{"compound": "LaRu2AsP", "space_group": "No. 107", "method": "PBEsol", "lattice parameter a [Å]": 4.085, "unit cell dimension c [Å]": 10.58, "ρ [g/cc]": 8.410, "⟨dNN⟩ [Å]": 2.513}
{"compound": "C6H4F8N2O6", "space_group": "No. 2", "system": "-0.5% uniaxial deformation along [100]", "method": "rVV10", "remark": "doubtful", "electron band mass [m_e]": 8.02}